Computed values

MgTi (P4/nmm) | r²SCAN | B0 64 GPa
beta-NbBiO₄ (001) surface | r²SCAN | surface energy γ 0.60 J m⁻²
orthorhombic Al₁₂Ti₁₂Si₁₂H (Amm2, orthorhombic), no spin | r²SCAN | mass density 3.82 g/cm3 | cohesive energy (E_coh) 4.73 eV/atom | N(EF) 0.366 per eV per atom
orthorhombic Mg₅₆Si₇CN₄₈ (F222, orthorhombic) | r²SCAN | cell volume per atom 11.2 A^3/atom
D019 SnNi₃ | r²SCAN | B0 187 GPa
cubic PdMgLiSb (F-43m, cubic), compare: mixture | LDA | volume in the local-density approximation 16.37 A^3/atom | E_f (LDA) -0.626 eV/atom
tetragonal In₂Ba₃O₅ClF (110) surface (I4mm, tetragonal) | r²SCAN | surface energy γ 0.90 J m⁻²
HgZn2Te3 (Cc) | HSE06 | calculated min. direct gap 1.42 eV